| Formula | Symmetry | System | Functional | Remark | Isotropic hyperfine constant a of the ¹H nucleus [MHz] | T(¹H) (A∥ = A_iso + 2T) [MHz] | Spin-up minus spin-down electron count in the atom's Voronoi cell [electrons] |
|---|---|---|---|---|---|---|---|
| α-quartz SiO2 | P3221 | Ga on Si's site next to interstitial H, charge +1, spin 1/2, about C1 symmetry, nucleus: H with 1 O at 0.98 Å, part of the defect, 3.49 Å from the atom with the most spin | PBEsol on HSE06 geometries | HSE06, which gave the structure, may spread the hole too far | 0.18 | 0.82 | 0.000 |
| baddeleyite-type hafnium dioxide | - | defect pair of Mg on the Hf site and a H interstitial, charge 0, spin 1/2, about C1 symmetry, nucleus: H with 1 O at 0.99 Å, 1 Mg at 2.09 Å and 1 Hf at 2.48 Å, part of the defect, 2.93 Å from the atom with the most spin | PBEsol on HSE06 geometries | this charge is never the stable one | -0.61 | 1.89 | 0.000 |